Calculated properties

When Cd2HgTe3 (space group Cc, monoclinic) is calculated with r2SCAN + spin-orbit coupling (remark: The undoped crystal's own electrons and holes change the coefficient by 10 μV/K or more up to 10¹⁸ per cm³ at 600 K and up to 10¹⁹ at 900 K, and the second set's often at heavier doping and lower temperature too. Those values, of which some even have their sign reversed, hang on the gap, and on giving electrons and holes the same relaxation time. r2SCAN usually makes a gap too narrow. HSE06 gives these bands a gap of 0.72 eV), the undoped Seebeck coefficient (third, 300 K) is -508 μV/K, the undoped Seebeck coefficient (third, 600 K) is -247 μV/K and the undoped Seebeck coefficient (third, 900 K) is -164 μV/K.

When ThP2S6 (space group P42/m, tetragonal) is calculated with r2SCAN+rVV10, the nearest neighbours (P–S) is 2.01 Å and the nearest neighbours (Th–S) is 2.82 Å.

We ran r2SCAN+U on RuMnBi2O8 (space group Cmmm, orthorhombic) and found that its mean phonon frequency (Bi) is 133 cm-1, its mean phonon frequency (Mn) is 233 cm-1, its mean phonon frequency (Ru) is 235 cm-1 and its mean phonon frequency (O) is 376 cm-1.

We ran r2SCAN+rVV10 on Sr4OBr6 (space group P63mc, hexagonal) and found that its mean on site force constant (Sr) is 82 N/m, its mean on site force constant (O) is 122 N/m and its mean on site force constant (Br) is 49 N/m.

When ZrTi7N8 (space group Fm-3m) is calculated with r2SCAN meta-GGA, the mean linear thermal expansion (1000 K) is 10.1 ppm/K and the mean linear thermal expansion (1300 K) is 10.3 ppm/K.

We ran r2SCAN + spin-orbit coupling on p-type carriers in K2GeAs2 (space group Ibam, orthorhombic) (remark: The undoped crystal's own electrons and holes change the coefficient by 10 μV/K or more up to 10¹⁸ per cm³ at 900 K, and the second set's often at heavier doping and lower temperature too. Those values hang on the gap, and on giving electrons and holes the same relaxation time. r2SCAN usually makes a gap too narrow. HSE06 gives these bands a gap of 1.58 eV) and found that its Seebeck coefficient at 300 K (doping 1e+18 per cm³) is 569 μV/K, its Seebeck coefficient at 300 K (doping 1e+19 per cm³) is 372 μV/K, its Seebeck coefficient at 300 K (doping 1e+20 per cm³) is 190 μV/K and its Seebeck coefficient at 300 K (doping 1e+21 per cm³) is 66 μV/K.

We ran r2SCAN+rVV10 on MoCrSe2S2 (space group P-6m2, hexagonal) (temperature: 600 K) and found that its lattice thermal conductivity (a) is 30 W/(m K), its lattice thermal conductivity (b) is 30 W/(m K) and its lattice thermal conductivity (c) is 0.75 W/(m K).

We ran HSE06 + spin-orbit coupling on electrons in K2PdF4 (space group C2/m) (remark: The electrons are so heavy that they may hop rather than move in bands, which the calculation assumes) and found that its Seebeck coefficient at 600 K (doping 1e+18 per cm³) is -819 μV/K, its Seebeck coefficient at 600 K (doping 1e+19 per cm³) is -620 μV/K, its Seebeck coefficient at 600 K (doping 1e+20 per cm³) is -422 μV/K and its Seebeck coefficient at 600 K (doping 1e+21 per cm³) is -221 μV/K.

We ran r2SCAN+U and HSE06 on low-temperature 2H-MnBaO3 and found that its electronic permittivity is 4.53, its ionic permittivity is 18.8, its refractive index is 2.13, its birefringence is 0.494, its reflectance below the gap is 0.130 and its electronic polarisability is 8.89 Å³ per formula unit.

We ran r2SCAN and HSE06 on Rb2Cu(H2P2O7)2·2H2O (space group P-1, triclinic) and found that its strongest infrared line is 2616 cm-1, its strongest infrared line's intensity is 8669 km/mol, its total infrared intensity is 33701 km/mol and its highest polar longitudinal frequency is 3620 cm-1.

We ran r2SCAN meta-GGA on Al3YC3 (space group P63/mmc, hexagonal) and found that its electronic permittivity is 10.1, its refractive index is 3.18, its birefringence is 0.136, its reflectance below the gap is 0.273, its electronic polarisability is 15.7 Å³ per formula unit and its highest polar longitudinal frequency is 854 cm-1.

When CdAg2SiSe2S2 (space group Fmm2, orthorhombic) is calculated with r2SCAN meta-GGA, the mean on site force constant (Ag) is 47 N/m, the mean on site force constant (Cd) is 78 N/m, the mean on site force constant (Si) is 249 N/m, the mean on site force constant (Se) is 133 N/m and the mean on site force constant (S) is 143 N/m.

We ran r2SCAN+rVV10 and r2SCAN on PrRbS2 (space group R-3m, rhombohedral) and found that its electron Frohlich coupling is 2.11, its electron polaron binding is 73 meV, its electron polaron mass is 0.87 m_e, its hole Frohlich coupling is 2.58, its hole polaron binding is 89 meV and its hole polaron mass is 1.5 m_e.

When p-type carriers in Nb3LiO8 (space group P21/c, monoclinic) is calculated with HSE06 + spin-orbit coupling, the Seebeck coefficient at 900 K (doping 1e+18 per cm³) is 818 μV/K, the Seebeck coefficient at 900 K (doping 1e+19 per cm³) is 620 μV/K, the Seebeck coefficient at 900 K (doping 1e+20 per cm³) is 422 μV/K and the Seebeck coefficient at 900 K (doping 1e+21 per cm³) is 227 μV/K.

We ran r2SCAN+U and HSE06 on orthorhombic CrBiO3 and found that its highest polar longitudinal frequency is 652 cm-1.

We ran r2SCAN meta-GGA on SiS2-type BeBr2 and found that its rms displacement along one axis (Be, 0 K) is 7.5 pm, its rms displacement along one axis (Be, 300 K) is 16.7 pm, its rms displacement along one axis (Br, 0 K) is 5.4 pm and its rms displacement along one axis (Br, 300 K) is 17.7 pm.

When Ir2LaAs2 (space group P4/nmm, tetragonal) is calculated with r2SCAN meta-GGA, the vibrational free energy (50 K) is 26 meV/atom, the vibrational free energy (100 K) is 21 meV/atom, the vibrational free energy (200 K) is -1 meV/atom, the vibrational free energy (298 K) is -34 meV/atom, the vibrational free energy (600 K) is -179 meV/atom and the vibrational free energy (1000 K) is -432 meV/atom.

When black P (space group Cmce, orthorhombic) is calculated with HSE06 + spin-orbit coupling, the undoped conductivity over relaxation time (c, 300 K) is 0.00069 ×10¹⁸ per Ω m s, the undoped conductivity over relaxation time (c, 600 K) is 0.098 ×10¹⁸ per Ω m s and the undoped conductivity over relaxation time (c, 900 K) is 0.70 ×10¹⁸ per Ω m s.

We ran r2SCAN meta-GGA on SrAlO4B (space group Pccn, orthorhombic) and found that its volume is 13.1 Å³/atom.

When ZnSmPO (space group R-3m, rhombohedral) (temperature: 600 K) is calculated with r2SCAN meta-GGA, the cubic forces at classical thermal displacements percent of harmonic is 26, the four phonon percent of heat carrying phonons scattering is 12 and the tunnelling percent of conductivity is 5.

We ran r2SCAN + spin-orbit coupling on Ag2Se (space group Pnma, orthorhombic) (remark: The undoped crystal's own electrons and holes change the coefficient by 10 μV/K or more up to 10¹⁹ per cm³ at 300 K, up to 10²⁰ at 600 K and up to 10²⁰ at 900 K, and the second set's often at heavier doping and lower temperature too. Those values hang on the gap, and on giving electrons and holes the same relaxation time. r2SCAN usually makes a gap too narrow. HSE06 gives these bands a gap of 0.28 eV) and found that its undoped carriers of each sign (300 K) is 6.6e+18 per cm³, its undoped carriers of each sign (600 K) is 3.4e+19 per cm³ and its undoped carriers of each sign (900 K) is 7.4e+19 per cm³.

We ran r2SCAN+rVV10 on Ge2Sb2Se5 (space group P-3m1, trigonal) (remark: without LO-TO splitting) and found that its top optical phonon is 227 cm-1.

When p-type carriers in BaSbO2Cl (space group Cmcm, orthorhombic) is calculated with r2SCAN + spin-orbit coupling, the Seebeck coefficient at 600 K (doping 1e+18 per cm³) is 738 μV/K, the Seebeck coefficient at 600 K (doping 1e+19 per cm³) is 539 μV/K, the Seebeck coefficient at 600 K (doping 1e+20 per cm³) is 341 μV/K and the Seebeck coefficient at 600 K (doping 1e+21 per cm³) is 143 μV/K.

We ran r2SCAN meta-GGA on A15 GaNb3 (space group Pm-3n, cubic) (remark: has imaginary modes; without LO-TO splitting) and found that its top optical phonon is 200 cm-1.

We ran r2SCAN + spin-orbit coupling on YAuTe2 (space group Amm2) (remark: The undoped crystal's own electrons and holes change the coefficient by 10 μV/K or more up to 10²¹ per cm³ at 300 K, up to 10²¹ at 600 K and up to 10²¹ at 900 K, and the second set's often at heavier doping and lower temperature too. Those values, of which some even have their sign reversed, hang on the overlap, and on giving electrons and holes the same relaxation time. r2SCAN can close a real gap. HSE06 gives these bands no gap) and found that its undoped Seebeck coefficient (300 K) is -1 μV/K, its undoped Seebeck coefficient (600 K) is -3 μV/K and its undoped Seebeck coefficient (900 K) is -4 μV/K.

When Sr3CaHf4O12 (space group Pm) is calculated with r2SCAN meta-GGA (remark: signs depend on the cell's orientation), the electrons' part of the Pockels coefficient (r11) is -0.12 pm/V, the electrons' part of the Pockels coefficient (r62) is 0.06 pm/V, the electrons' part of the Pockels coefficient (r42) is -0.04 pm/V, the electrons' part of the Pockels coefficient (r31) is 0.04 pm/V, the electrons' part of the Pockels coefficient (r53) is 0.04 pm/V and the electrons' part of the Pockels coefficient (r13) is 0.00 pm/V.

When In5As3S3 (space group Pmm2) is calculated with r2SCAN+rVV10, the vibrational free energy (50 K) is 29 meV/atom, the vibrational free energy (100 K) is 24 meV/atom, the vibrational free energy (200 K) is 1 meV/atom, the vibrational free energy (298 K) is -33 meV/atom, the vibrational free energy (600 K) is -178 meV/atom and the vibrational free energy (1000 K) is -430 meV/atom.

When p-type carriers in CuNaTe (space group P4/nmm, tetragonal) is calculated with HSE06 + spin-orbit coupling, the Seebeck coefficient at 300 K (doping 1e+18 per cm³) is 394 μV/K, the Seebeck coefficient at 300 K (doping 1e+19 per cm³) is 213 μV/K, the Seebeck coefficient at 300 K (doping 1e+20 per cm³) is 102 μV/K and the Seebeck coefficient at 300 K (doping 1e+21 per cm³) is 43 μV/K.

We ran r2SCAN and r2SCAN+rVV10 on Au2BaS2 (space group I41/amd, tetragonal) and found that its static permittivity is 13.1.

We ran HSE06 + spin-orbit coupling on CB electrons in 1T-PtSe2 (space group P-3m1, trigonal) and found that its Seebeck coefficient at 900 K (doping 1e+18 per cm³) is -107 μV/K, its Seebeck coefficient at 900 K (doping 1e+19 per cm³) is -118 μV/K, its Seebeck coefficient at 900 K (doping 1e+20 per cm³) is -193 μV/K and its Seebeck coefficient at 900 K (doping 1e+21 per cm³) is -163 μV/K.

We ran r2SCAN + spin-orbit coupling on CB electrons in Ta2ThO7 (space group C2/m, monoclinic) and found that its Seebeck coefficient at 900 K (doping 1e+18 per cm³) is -670 μV/K, its Seebeck coefficient at 900 K (doping 1e+19 per cm³) is -472 μV/K, its Seebeck coefficient at 900 K (doping 1e+20 per cm³) is -274 μV/K and its Seebeck coefficient at 900 K (doping 1e+21 per cm³) is -91 μV/K.

We ran r2SCAN meta-GGA on CuGeAsS (space group R3m, rhombohedral) (temperature: 600 K) and found that its lattice thermal conductivity within one 100 nm grain (a) is 4.0 W/(m K), its lattice thermal conductivity within one 100 nm grain (b) is 4.0 W/(m K) and its lattice thermal conductivity within one 100 nm grain (c) is 2.8 W/(m K).